LDA gives Pt₆SiGe [#121] a theoretical band gap E_g of 0.00 eV.

HSE06 predicts that krypton dichloride [#136] has a theoretical band gap E_g of 4.53 eV.

vdW-DF-cx predicts that Na₂KPOS₃ [#8] (at 1.5 GPa) has a theoretical band gap E_g of 3.15 eV.

r2SCAN gives Ti₂Pr₂O₅S₂ [#139] (remark: doubtful: the gap is so narrow that the bands may be crossed or inverted) a theoretical band gap E_g of 0.12 eV.

r2SCAN+rVV10+SOC predicts that Pb₄As₂ClBr [#10] has a theoretical band gap E_g of 0.00 eV.

HSE06 predicts that TaWTi2Si4 [Pmm2] has a theoretical band gap E_g of 0.00 eV.

optB86b-vdW gives SnSi₂ [#74] (at 0.5 GPa) a theoretical band gap E_g of 0.00 eV.

HSE06 gives RuTi₂Zr [#123] a theoretical band gap E_g of 0.00 eV.

PBEsol predicts that InCu₄Sr [#216] (on the lattice of CaCu4In) has a theoretical band gap E_g of 0.00 eV.

HSE06 gives RhKSe₂ [#166] (on the lattice of RbRhSe2) a theoretical band gap E_g of 1.77 eV.

r2SCAN0 gives SnGe2Si5 [P-42m] a theoretical band gap E_g of 1.42 eV.

HSE06 gives In₂Cd₃Zn₂S₈ [#22] a theoretical band gap E_g of 2.23 eV.